* isolated neutral Lu–Pb diatomic system, lowest-lying state found, taken as positive with the positive pole at Pb: scalar-relativistic r2SCAN dipole moment at R = 1 Å -6.22 D, dipole moment at R = 1.1 Å -6.60 D, dipole moment at R = 1.2 Å -6.89 D, dipole moment at R = 1.3 Å -4.10 D, dipole moment at R = 1.4 Å -4.19 D, dipole moment at R = 1.5 Å -4.06 D